We ran r2SCAN on Gd2OsIrP2O2 (P-4m2) and found that its reflectivity at 450 nm is 40 %, its reflectivity at 550 nm is 45 %, its reflectivity at 633 nm is 41 % and its reflectivity at 650 nm is 40 %. When CaLaPt$_{8}$B$_{2}$ (calcium lanthanum platinum boride) (P6/mmm) is calculated with r2SCAN, the reflectivity at 450 nm is 55 %, the reflectivity at 550 nm is 57 %, the reflectivity at 633 nm is 61 % and the reflectivity at 650 nm is 61 %. We ran r2SCAN on CaMn$_{3}$Ge$_{2}$ (calcium manganese germanide) (P6$_{3}$/mmc) and found that its reflectivity at 450 nm is 37 %, its reflectivity at 550 nm is 43 %, its reflectivity at 633 nm is 39 % and its reflectivity at 650 nm is 38 %. We ran r2SCAN on the Y-Zn-In compound Y$_{2}$Zn$_{2}$In (Cmmm) and found that its reflectivity at 450 nm is 48 %, its reflectivity at 550 nm is 42 %, its reflectivity at 633 nm is 46 % and its reflectivity at 650 nm is 48 %. When the Pd-Ag-Bi compound PdAg$_{2}$Bi (F$\bar{4}$3m) is calculated with r2SCAN, the reflectivity at 450 nm is 54 %, the reflectivity at 550 nm is 57 %, the reflectivity at 633 nm is 60 % and the reflectivity at 650 nm is 60 %. When RbCoH$_{3}$ (rubidium cobalt hydride) (P6$_{3}$/mmc) is calculated with r2SCAN, the reflectivity at 450 nm is 8 %, the reflectivity at 550 nm is 10 %, the reflectivity at 633 nm is 17 % and the reflectivity at 650 nm is 19 %. When ZrRhIrIn (F-43m) is calculated with r2SCAN, the reflectivity at 450 nm is 46 %, the reflectivity at 550 nm is 39 %, the reflectivity at 633 nm is 49 % and the reflectivity at 650 nm is 50 %. We ran r2SCAN on the Ag-Zn compound Ag$_{4}$Zn (R$\bar{3}$m) and found that its reflectivity at 450 nm is 84 %, its reflectivity at 550 nm is 88 %, its reflectivity at 633 nm is 89 % and its reflectivity at 650 nm is 90 %.